Calculated properties

ordered Mg0.4Cd0.6S in I-4m2, on the lattice of Mg2Cd3Se5 / DFT-HSE06 / C33 48.80 GPa / C44 27.22 GPa / Poisson's ratio νH in the Hill approximation 0.227 / speed of sound (longitudinal, polycrystalline) 4.261 km s⁻¹ / transverse wave speed cT in a polycrystalline solid 2.533 km s⁻¹ / elastic Debye temperature θD 275.3 K
Sc3Pt2Ag in P4/mmm / DFT-PBEsol / C33 165.4 GPa / C44 53.16 GPa / Poisson's ratio νH in the Hill approximation 0.339 / speed of sound (longitudinal, polycrystalline) 4.326 km s⁻¹ / transverse wave speed cT in a polycrystalline solid 2.135 km s⁻¹ / elastic Debye temperature θD 272.2 K
W3Ru4Ti in I4/mmm / DFT-r2SCAN / C33 425.2 GPa / C44 106.5 GPa / Poisson's ratio νH in the Hill approximation 0.338 / speed of sound (longitudinal, polycrystalline) 5.534 km s⁻¹ / transverse wave speed cT in a polycrystalline solid 2.739 km s⁻¹ / elastic Debye temperature θD 373.0 K
SrPdAs in P-6m2 / DFT-PBEsol / C33 82.03 GPa / C44 29.38 GPa / Poisson's ratio νH in the Hill approximation 0.304 / speed of sound (longitudinal, polycrystalline) 4.236 km s⁻¹ / transverse wave speed cT in a polycrystalline solid 2.249 km s⁻¹ / elastic Debye temperature θD 262.7 K